At the HSE06 level, the complex formed by a substitutional tellurium impurity and an interstitial oxygen atom in diamond cubic Si (charge +1, spin 1/2, about Cs symmetry, nucleus: Si with 4 Si at 2.35 to 2.36 Å, 5.78 Å from the atom with the most spin, mean of 2 alike) (remark: probably depends on the cell's size; the isotropic part lacks core polarization) shows a ²⁹Si A-tensor principal component of least magnitude of -22.4 MHz, an intermediate-magnitude principal value of the ²⁹Si hyperfine tensor of -22.5 MHz and a largest-magnitude principal value of the ²⁹Si hyperfine tensor of -23.4 MHz.